Simulation summary

atomic H adsorbed on Si-terminated Mo3Si(110) precovered with 7.4 CH3 per nm² (1.35 nm² cell) was studied in RPBE//rev-vdW-DF2 (remark: the same calculation in rev-vdW-DF2 missed its lab check on clean surfaces; the layer rearranges into a lower form than its reference), where its energy of formation from H$_{2}$(g) equals -0.08 eV and its change in adsorption energy relative to the clean surface (positive = weaker binding) equals -0.15 eV.
the gas-phase dissociative ionization e⁻ + Cu(nacnac)(C2H4) → Cu(C2H4) + nacnac⁺ (rearranged) + 2 e⁻ (nacnac: N,N'-dimethyl-2,4-pentanediiminato) was studied in ωB97M-V//ωB97X-D3(BJ) (remark: not checked against measurements), where its thermochemical onset at 0 K equals 8.97 eV.